Calculated properties

LDA gives the (001) surface plane of AlTi$_{2}$O$_{5}$ (space group Cmcm) (4.8 Å thick film) (remark: doubtful: it includes the strain energy of another functional's geometry) a surface formation energy of 1.85 J m⁻².
vdW-DF-C09 gives the (110) surface plane of Rh$_{3}$TaTi$_{2}$ (space group P4/mmm) (8.2 Å thick film) (remark: doubtful: it includes the strain energy of another functional's geometry) a surface formation energy of 2.68 J m⁻².
PBEsol gives the (100) surface plane of Zn$_{3}$Rh$_{4}$Sb (space group I4/mmm) (6.5 Å thick film) a surface formation energy of 1.67 J m⁻².
r²SCAN gives the (100) surface plane of Al$_{4}$InN$_{5}$ (space group I$\bar{4}$) (3.5 Å thick film) a surface formation energy of 3.43 J m⁻².
r2SCAN+SOC predicts that the (100) surface of Ag3Cu (space group P4/nmm) (8.5 Å film) (remark: doubtful: it includes the strain energy of another functional's geometry) has a surface formation energy of 1.20 J m⁻².
HISS gives the (110) surface plane of AlAg$_{4}$ (space group I4/m) (4.5 Å thick film) (remark: doubtful: it includes the strain energy of another functional's geometry) a surface formation energy of 1.06 J m⁻².
vdW-DF2 gives the (010) surface plane of Zn$_{3}$MgO$_{4}$ (space group Cmcm) (7.8 Å thick film) (remark: doubtful: it includes the strain energy of another functional's geometry) a surface formation energy of 2.58 J m⁻².
HSE06 predicts that the (001) surface of Li2O (space group P42/mnm) (12.2 Å film) has a surface formation energy of 1.24 J m⁻².
HSE06 gives the (010) surface plane of MnCuSrTe$_{3}$ (space group P2$_{1}$/m) (8.3 Å thick film) (remark: doubtful: it includes the strain energy of another functional's geometry) a surface formation energy of 0.33 J m⁻².
PET-MAD-S 1.6 (machine-learned potential) gives the (110) surface plane of Au$_{4}$Si (space group I$\bar{4}$2m) (12.0 Å thick film) a surface formation energy of 0.86 J m⁻².
PBEsol predicts that the (100) surface of YAu2Ga2 (space group I4/mmm) (7.9 Å film) has a surface formation energy of 1.23 J m⁻².
r2SCAN+D3(BJ)-ATM predicts that the (001) surface plane of Ti$_{6}$C$_{2}$O (space group P4$_{2}$/mnm) (13.7 Å thick film) has a surface formation energy of 3.55 J m⁻².
vdW-DF2 gives the (001) surface plane of Al$_{2}$CuAu$_{6}$ (space group Fmmm) (18.6 Å thick film) (remark: doubtful: it includes the strain energy of another functional's geometry) a surface formation energy of 0.60 J m⁻².
HSE06 gives the (010) surface plane of Cu$_{2}$La$_{2}$O$_{5}$ (space group Pbam) (20.8 Å thick film) (remark: doubtful: it includes the strain energy of another functional's geometry) a surface formation energy of 0.52 J m⁻².
r²SCAN predicts that the (110) surface plane of Zn$_{4}$La (space group Cmcm) (21.3 Å thick film) has a surface formation energy of 1.04 J m⁻².
SOGGA gives the (11$\bar{2}$0) surface plane of CuNiCo$_{4}$ (space group P3m1) (7.4 Å thick film) (remark: doubtful: it includes the strain energy of another functional's geometry) a surface formation energy of 2.90 J m⁻².
r²SCAN gives the (100) surface plane of BiMgBaH (space group P4/nmm) (9.4 Å thick film) a surface formation energy of 0.62 J m⁻².
PET-OMat-S (machine-learned potential) predicts that the (110) surface plane of NiV (space group P4/mmm) (5.3 Å thick film) has a surface formation energy of 2.68 J m⁻².
EAM (force field) predicts that the (100) surface plane of MoWTa$_{3}$ (space group C2/m) (13.1 Å thick film) has a surface formation energy of 2.42 J m⁻².
r2SCAN+rVV10 predicts that the (11$\bar{2}$0) surface plane of Pb$_{2}$MgS$_{2}$Se (space group P3m1) (4.1 Å thick film) (remark: doubtful: it includes the strain energy of another functional's geometry) has a surface formation energy of 0.33 J m⁻².
HSE06 gives the (11-20) surface of Y2SSeH2 (space group P-3m1) (5.6 Å film) a surface formation energy of 1.12 J m⁻².
HSE06 gives the (101) surface plane of GaIn$_{5}$Mg$_{4}$ (space group P4/mmm) (12.8 Å thick film) (remark: doubtful: it includes the strain energy of another functional's geometry) a surface formation energy of 0.65 J m⁻².
r²SCAN predicts that the (110) surface plane of ZnAgTi$_{4}$ (space group P4/mmm) (8.3 Å thick film) has a surface formation energy of 2.09 J m⁻².
PBEsol predicts that the (100) surface plane of tetragonal AgCsCl$_{2}$ (7.4 Å thick film) has a surface formation energy of 0.20 J m⁻².
PET-OMat-S (machine-learned potential) gives the (11$\bar{2}$0) surface plane of InSbTe$_{2}$ (space group R3m) (6.4 Å thick film) a surface formation energy of 0.25 J m⁻².
HSE06 gives the (010) surface of YIrGe (space group Pnma) (4.3 Å film) (remark: doubtful: it includes the strain energy of another functional's geometry) a surface formation energy of 1.55 J m⁻².
r²SCAN gives the (010) surface of BaPb4Se5 (space group Immm) (9.3 Å film) a surface formation energy of 0.29 J m⁻².
PBEsol gives the (010) surface plane of AgPd$_{5}$Ca$_{6}$ (space group Cmmm) (7.4 Å thick film) a surface formation energy of 0.84 J m⁻².
r2SCAN+rVV10 predicts that the (11-20) surface of PbSn2S3 (space group P-3m1) (8.2 Å film) (remark: doubtful: it includes the strain energy of another functional's geometry) has a surface formation energy of 0.29 J m⁻².
PET-MAD-S 1.6 (machine-learned potential) predicts that the (001) surface plane of Mo$_{6}$W (space group I4/mmm) (11.0 Å thick film) has a surface formation energy of 3.41 J m⁻².
PET-OMat-S (machine-learned potential) gives the (010) surface plane of Sr$_{2}$N$_{2}$Cl (space group C2/c) (8.1 Å thick film) a surface formation energy of 0.55 J m⁻².
HISS+SOC gives the (11$\bar{2}$0) surface plane of AuBa$_{2}$P (space group R3m) (4.6 Å thick film) (remark: doubtful: it includes the strain energy of another functional's geometry) a surface formation energy of 0.50 J m⁻².